Task: estimate the optPBE-vdW result for a (110) slab of cobalt silicide Co8Si (No. 139) (20.8 Å thick layer).
Answer: E_vac − E_F 4.90 eV

Q: What does rVV10 give for a two-dimensional crystal of Bi3 In1 Sb2 Te9 (No. 8) (2-layer-thick film) (remark: doubtful)?
A: The valence band maximum below the vacuum level is 5.28 eV.

Q: What does DFT-HSE06 give for a (101) slab of niobium ruthenium silicide NbRu5Si4 (No. 123) (8.6 Å thick layer) (remark: doubtful)?
A: The DOS within ~0.2 eV of E_F is 0.314 states/eV per atom.

Task: estimate the DFT-PBEsol result for the strontium iridium gallium oxide Sr2IrGaO6 (No. 12).
Answer: E_form -2.01 eV per atom

Q: What does r2SCAN+rVV10 give for Cl incorporated on the S sublattice (site 3 of 3) in lanthanum titanium aluminum sulfide La3TiAlS7 (No. 173) (substituted fraction x = 1/14)?
A: The DOS within ~0.4 eV of E_F is 0.104 states/eV per atom, the spin polarization near the Fermi level is 40.69 %, the total spin moment per cell is 5 Bohr magnetons and the highest spin magnetic moment among all atomic sites is 1.511 Bohr magnetons.

Q: What does DFT-HSE06 give for the (100) surface of PdPtGe (I-4m2) (7.9 Å film)?
A: The calculated energy gap is 0.00 eV.

Q: What does DFT (LDA) give for a (100) slab of cadmium selenide CdSe (No. 59) (6.5 Å thick layer)?
A: The valence band maximum below the vacuum level is 6.00 eV.
In the lab, CdSe (P63mc) shows an ionisation energy of 6.65 eV.

Task: estimate the DFT (LDA) result for the (100) tetragonal zircon BiVO4 surface (11.0 Å thick layer).
Answer: electron affinity (EA) 5.22 eV

Task: estimate the BEEF-vdW result for a neutral vacant Sr site in strontium rhodium germanide SrRhGe3 (No. 107) (supercell size: 25 atoms).
Answer: DOS within ~0.4 eV of E_F 0.472 states/eV per atom

Q: What does PET-MAD-S 1.6 (machine-learned potential) give for the (100) surface of Li2SnO3 (Cmc21) (15.1 Å film)?
A: The surface energy σ is 0.72 J/m^2.

Q: What does DFT-HSE06 give for a (110) slab of Cr-Zn compound CrZn4 (approx. thickness: 13 Å, orientation: {210} (parent cubic basis))?
A: The E_vac − E_F is 3.94 eV.

Q: What does DFT-PBEsol give for the (110) surface of Fe4Rh5Zn (P4/mmm) (6.3 Å film)?
A: The DOS within ~0.2 eV of E_F is 0.885 states/eV per atom, the spin polarization near the Fermi level is -24.63 % and the highest spin magnetic moment among all atomic sites is 3.236 Bohr magnetons.